r2SCAN meta-GGA predicts that Si_2O≡Si dangling bond near the Si(001)/HfSiO₄ interface (0.6 Å into the Si from interface 2, the lower (001) face of Si against HfSiO4, total charge 0, reaction: Si-H + HF → Si-F + H2) (remark: one path at one site in one model; an end point may not be fully relaxed; more than one step, with one saddle converged; HSE06 and r2SCAN have different tops; not checked against measurements) has an energy at the top of the reaction barrier, taking the isolated uncharged passivated site plus HF in vacuum as zero of 1.10 eV.